crystal, symmetry, system, theory, result
Cd2B9N9, P-1, -, r2SCAN, heat of formation -1.22 eV per atom
LiLaMg2, Fm-3m, (331) surface, r2SCAN, surface energy per unit area 0.80 J/m^2
ordered W₀.₅Mo₀.₅O₃, R3, -, r2SCAN+U, volume per atom 13.4 Å³ per atom
Mn₃NTe, Pm3̄m, -, r2SCAN, heat of formation -0.32 eV per atom